When amorphous Si₀.₅Al₀.₃₃Y₀.₁₇O₁.₇₅ is calculated with r2SCAN (remark: a learned potential made the glass), the εs is 7.17.
We ran r2SCAN on amorphous Si₀.₃Ga₀.₂₆Zn₀.₂₅W₀.₁₉O₁.₈₁ (remark: a learned potential made the glass) and found that its εs is 7.87.
We ran r2SCAN on amorphous Si-C-N (44 at.% C and 10 at.% N, balance Si, mass density 2.823 g cm⁻³) (remark: a learned potential made the glass) and found that its εs is 12.2.
When amorphous boron-carbon-nitrogen-hydrogen (18 at.% B, 16 at.% C, 18 at.% N and 48 at.% H, mass density 2.322 g cm⁻³) is calculated with r2SCAN (remark: a learned potential made the glass), the εs is 6.90.
When amorphous Ge₀.₁₉Te₀.₃₁Se₀.₅ is calculated with r2SCAN (remark: a learned potential made the glass), the εs is 13.6.
When amorphous Hf54Si39Al7 oxynitride with 50% N is calculated with r2SCAN (remark: a learned potential made the glass), the εs is 15.5.
We ran r2SCAN on amorphous Si69Ba31 oxynitride with 19% N (remark: a learned potential made the glass) and found that its εs is 8.70.
We ran r2SCAN on amorphous silicon boron oxynitride (B/(Si+B) = 0.25, N/(N+O) = 0.65) (remark: a learned potential made the glass) and found that its εs is 6.08.